WC run on Ti2WAl3 [P2/m, No. 10] finished: D(E) averaged from about 0.4 eV below to about 0.4 eV above EF = 0.620 states/eV per atom
SCAN run on Nb2CoAl8 [P4/mmm, No. 123] finished: D(E) averaged from about 0.4 eV below to about 0.4 eV above EF = 0.472 states/eV per atom